According to transition-state theory on r²SCAN+rVV10, Mo(CO)6 adsorbed on chlorinated monoclinic HfO2(-111), with 2.3 terminal Cl and 6.9 bridging Cl per nm² (1.31 nm² cell) (remark: not checked against measurements; includes the strain of a crowded layer) has a log10[k_des,mol (s⁻¹)] at 150 °C of 12.3.